Within r²SCAN, TiNbNi2Cu2 in P-3m1 (on the lattice of TiNbNi2Zn2) is found to have a mean distance to the nearest neighbour of 2.504 Å and a mean distance from the Cu site to its 11 nearest neighbours of 2.655 Å.

Zr$_{3}$Ga$_{4}$ in Immm (+1% (001) biaxial strain, out-of-plane dimension fixed) was studied in r²SCAN, where its mean distance to the nearest neighbour equals 2.600 Å, its shortest distance from Zr to its first shell of neighbours equals 2.805 Å and its longest distance from Zr to its first shell of neighbours equals 3.255 Å.

Within r²SCAN, a two-dimensional (2D) nanosheet of ReMo2WS8 (+2% uniaxial strain along the shortest lattice vector, other dimensions fixed) is found to have a mean distance to the nearest neighbour of 2.395 Å, a height between the outermost atoms of 3.064 Å, a shortest distance from S to its first shell of neighbours of 2.380 Å and a longest distance from S to its first shell of neighbours of 2.428 Å.

Within r²SCAN, SrAg$_{6}$Si$_{2}$ in P4/mmm (at the lattice parameters of CaAg$_{6}$Si$_{2}$) is found to have a mean distance to the nearest neighbour of 2.659 Å and a mean distance from the Sr site to its 16 nearest neighbours of 3.306 Å.

Nb$_{2}$SiC in P6$_{3}$/mmc (+2% (0001) biaxial strain, out-of-plane dimension fixed) was studied in r²SCAN, where its mean distance to the nearest neighbour equals 2.352 Å, its shortest distance from Si to its first shell of neighbours equals 2.684 Å and its longest distance from Si to its first shell of neighbours equals 2.684 Å.

Ti$_{4}$N$_{2}$O$_{5}$ in I4cm (at the lattice parameters of Zr$_{4}$N$_{2}$O$_{5}$) was studied in HSE06, where its mean distance to the nearest neighbour equals 1.903 Å and its mean distance from the Ti site to its first shell of neighbours equals 2.191 Å.

Cu$_{2}$Bi in P6$_{3}$/mmc (at the lattice parameters of Cu$_{2}$In) was studied in r²SCAN, where its mean distance to the nearest neighbour equals 2.582 Å and its mean distance from the Bi site to its 11 nearest neighbours equals 2.744 Å.

Within HSE06, Ba$_{3}$CaGe$_{2}$O$_{8}$ in P-3m1 (remark: doubtful: two programs disagree under PBEsol) is found to have a mean distance to the nearest neighbour of 1.963 Å.